Calculated properties

- CaAg2Se2 in P-3m1: AFQMC E_coh 3.487 eV per atom
- calcium tin oxide (CaSn3O4) in P-62c: DD-r2SCANH+SOC computed lowest direct bandgap 2.592 eV
- magnesium cadmium zinc telluride (Mg2CdZnTe4) in Amm2: r2SCAN-L mean atomic volume 33 Å³ per atom
- sodium iron titanium sulfide (NaFeTiS4) in Cm, pressurized to 2.5 GPa: HISS (remark: doubtful) computed Eg 1.4 eV